[r²SCAN] tetragonal Ca2ScRh4As3 (P-4m2, No. 115): nearest neighbours (Rh–As) = 2.40 Å, nearest neighbours (Sc–Rh) = 2.61 Å, nearest neighbours (Ca–As) = 3.09 Å
[r²SCAN] tetragonal Ni5Cu2Zn (I4/mmm, No. 139): magnetic moment = 0.26 μB per atom
[r²SCAN] monoclinic Li2PuZr2S6 (C2/m, No. 12): states at Fermi level with spin-orbit coupling = 0.34 per eV per atom
[r²SCAN] cubic La7Y (Fm-3m, No. 225): formation energy = 0.02 eV per atom
[r²SCAN] trigonal Sr6N3Br2Cl (P-3m1, No. 164): nearest neighbours (Sr–N) = 2.63 Å, nearest neighbours (Sr–Cl) = 3.13 Å, nearest neighbours (Sr–Br) = 3.25 Å
[r²SCAN shifted to the HSE06 gap] monoclinic Ca2NpO5 (C2/c, No. 15): onset of direct absorption at 1 per μm = 4.84 eV, calculated onset above band gap = 1.01 eV, onset of direct absorption at 10 per μm = 5.07 eV, direct absorption at 589 nm = 0.00 per μm, efficiency of an ideal solar cell 0.5 μm thick by direct absorption = 0.0 %
[r²SCAN] cubic Mo3AuN (Pm-3m, No. 221): volume = 13.9 Å³ per atom
[r²SCAN] monoclinic Sc5Tc2O12 (C2/m, No. 12): electron effective mass = 2.70 electron masses
[HSE] trigonal NaSrInF6 (P-31c, No. 163): calculated least direct gap = 7.79 eV, calculated band gap with spin-orbit coupling = 7.79 eV
[r²SCAN] MgAuAl (Pnma): states at Fermi level with spin-orbit coupling = 0.32 per eV per atom
[r²SCAN] rhombohedral LaMgAg4In2 (R-3m, No. 166): absorption of a small sphere in water (400 to 700 nm) = 21 μm²/μm³, absorption of a small sphere in water (700 to 1350 nm) = 4.6 μm²/μm³
[r²SCAN+U] Ca2MnGeO6 (P21/c): elastic constant (C44) = 137 GPa, elastic constant (C55) = 124 GPa, elastic constant (C66) = 99.9 GPa, elastic constant (C15) = -3.8 GPa, elastic constant (C25) = -4.0 GPa, elastic constant (C35) = 7.9 GPa
[r²SCAN] monoclinic ZrPO4 (Cm, No. 8): calculated least direct gap slope with log volume = -3.54 eV, hydrostatic bulk modulus = 79.8 GPa
[r²SCAN] Sc4AlC2Bi (P-6m2): mean Bader charge (Sc) = 1.63 e, mean Bader charge (Al) = -1.16 e, mean Bader charge (C) = -2.24 e, mean Bader charge (Bi) = -0.90 e
[r²SCAN] tetragonal BaMnIrP2 (I-4m2, No. 119), 193Ir Mössbauer spectroscopy: isomer shift against Ir metal (Ir) = -0.13 mm/s
[r²SCAN+rVV10] trigonal RbAuGa2Br8 (P-3, No. 147): electron density of states mass = 0.34 m_e, effective density of conduction states at 300 K = 4.9e+18 per cm³, distance to the next conduction band = 1.32 eV, hole mass = 4.1 m_e, hole density of states mass = 7.7 m_e, effective density of valence states at 300 K = 5.3e+20 per cm³